Calculated properties

SevenNet-l3i5 (machine-learned potential) predicts that PdAu4Sn (space group P-1) has a volume per atom of 18 Å³/atom.